| compound | symmetry | case | functional | remark | result |
|---|---|---|---|---|---|
| indium(III) phosphide | - | nearest-neighbor Si_In–V_In pair, charge -1, C1 symmetry, local vibrational mode: the 2nd highest of 7 | r²SCAN | a nearby empty level may soften the modes too much | harmonic vibrational frequency shift on substituting ³⁰Si for the defect's ²⁸Si -7.4 1/cm |
| zinc-blende SiGe | F-43m | B on Ge's site next to interstitial O, an ordered alloy, charge -1, Cs symmetry, local vibrational mode: the 5th highest of 11, mostly of atoms other than the defect's O and B | r²SCAN | - | change in harmonic vibrational frequency upon ¹⁸O labeling of the ¹⁶O atom of the defect -0.5 1/cm |
| Si2N2O | Cmc21 | B on Si's site, charge +1, C1 symmetry, local vibrational mode: the 3rd highest of 3, in a phonon gap | r²SCAN | its lab check passed, but had no case like this | isotopic shift Δν in the harmonic approximation (¹⁰B relative to ¹¹B at the B atom of the defect) 3.0 1/cm; change in harmonic vibrational frequency upon ¹⁵N labeling of one ¹⁴N located 1.58 Å from the B of the defect -14.8 1/cm |
| α-Al2O3 | R-3c | C on O's site next to Hf on Al's site, charge 0, C1 symmetry, local vibrational mode: the only one | r²SCAN | its lab check passed, but had no case like this | ¹²C→¹³C isotope shift of the harmonic frequency for the defect's C atom -27.7 1/cm |